Simulation summary

With r2SCAN+rVV10, we obtain for CuGa<sub>11</sub>Se<sub>30</sub> (P1) a modulus of rigidity of 13 GPa and an E-modulus of 33 GPa.
With r²SCAN, we obtain for tau-boride Ni<sub>20</sub>AlB<sub>14</sub> a modulus of rigidity of 105 GPa and an E-modulus of 279 GPa.
With r²SCAN, we obtain for olivine-type Mg<sub>2</sub>SiS<sub>4</sub> a modulus of rigidity of 33 GPa and an E-modulus of 85 GPa.
Calculations on Nb<sub>3</sub>Ga (P4<sub>2</sub>/n) with r²SCAN yield a modulus of rigidity of 53 GPa and an E-modulus of 145 GPa.
With r²SCAN, we obtain for Al<sub>8</sub>BiAs<sub>7</sub> (F-43m) a modulus of rigidity of 42 GPa and an E-modulus of 105 GPa.
With r²SCAN, we obtain for Dy2Ni3Si5 (Ibam) a modulus of rigidity of 85 GPa and an E-modulus of 214 GPa.
With r2SCAN+rVV10, we obtain for RhPS (P213) a modulus of rigidity of 118 GPa and an E-modulus of 290 GPa.
With r2SCAN+rVV10, we obtain for Nd<sub>2</sub>NiSb<sub>4</sub> (P-4m2) a modulus of rigidity of 39 GPa and an E-modulus of 99 GPa.
With r2SCAN+rVV10, we obtain for HfBi<sub>2</sub> (Pnnm) a modulus of rigidity of 43 GPa and an E-modulus of 110 GPa.
Calculations on RhAu<sub>8</sub> (I4/mmm) with r2SCAN+rVV10 yield a modulus of rigidity of 20 GPa and an E-modulus of 58 GPa.
With r²SCAN, we obtain for MgB<sub>12</sub>C<sub>2</sub> (Pm) a modulus of rigidity of 184 GPa and an E-modulus of 425 GPa.
With r²SCAN, we obtain for LaGaTe2 (P21/m) a modulus of rigidity of 31 GPa and an E-modulus of 76 GPa.
With r²SCAN, we obtain for Ta3Nb (P4/mmm) a modulus of rigidity of 58 GPa and an E-modulus of 157 GPa.
With r2SCAN+rVV10, we obtain for In2AlP3 (I-4m2) a modulus of rigidity of 39 GPa and an E-modulus of 99 GPa.
With PBEsol, we obtain for Co<sub>7</sub>Ni<sub>2</sub> (P-31m) a modulus of rigidity of 117 GPa and an E-modulus of 302 GPa.
With r²SCAN, we obtain for CaCu<sub>2</sub>O<sub>4</sub> (I4<sub>1</sub>/a) a modulus of rigidity of 60 GPa and an E-modulus of 156 GPa.
Calculations on MgZr<sub>4</sub>N<sub>5</sub> (I4/m) with r²SCAN yield a modulus of rigidity of 167 GPa and an E-modulus of 408 GPa.
With r²SCAN, we obtain for Sc<sub>3</sub>As<sub>2</sub>S (Immm) a modulus of rigidity of 67 GPa and an E-modulus of 162 GPa.
With r²SCAN, we obtain for CuGa<sub>14</sub>AlO<sub>24</sub> (P1) a modulus of rigidity of 81 GPa and an E-modulus of 213 GPa.
Calculations on Ca<sub>2</sub>Ni<sub>3</sub>O<sub>8</sub> (C2/m) with r2SCAN+rVV10 yield a modulus of rigidity of 60 GPa and an E-modulus of 159 GPa.
With r²SCAN, we obtain for CaGe3O4 (P-62c) a modulus of rigidity of 25 GPa and an E-modulus of 66 GPa.
With r²SCAN, we obtain for Sr<sub>6</sub>ScAl(BO<sub>3</sub>)<sub>6</sub> (R-3) a modulus of rigidity of 55 GPa and an E-modulus of 139 GPa.
With r2SCAN+rVV10, we obtain for La3MgO (Pm-3m) a modulus of rigidity of 35 GPa and an E-modulus of 88 GPa.
With r²SCAN, we obtain for MgZnS<sub>2</sub> (Pna2<sub>1</sub>) a modulus of rigidity of 26 GPa and an E-modulus of 70 GPa.